Computed values

MgSnSb2 in I-42d; HSE; calculated band-gap energy: 0.98 eV